Computed values

At the r2SCAN meta-GGA level, YCoGe (Pnma, no. 62) shows a shear modulus G of 66 GPa and an E-modulus of 161 GPa. At the r²SCAN+rVV10 level, CaNi₃RhC (P6/mmm, no. 191) shows a bulk modulus of 169 GPa.